Simulation summary

Formula & Symmetry & Method & Result \\
\hline
BeGa2I4 & Cm & r2SCAN+rVV10 & nearest neighbours (Be–I) 2.38 Å; nearest neighbours (Ga–I) 3.09 Å \\
monoclinic MnCr(PO$_{4}$)$_{2}$ & P2$_{1}$/m, no. 11 & r2SCAN+U & distance to the next valence band of its spin 0.05 eV \\